DFT results

Calculations on Zn-site Cu in rhombohedral SnZnTe2 (R3m) (1 in 7) with MACE-MPA-0+D3(BJ) (machine-learned potential) yield a substitution energy E_sub of 0.77 eV.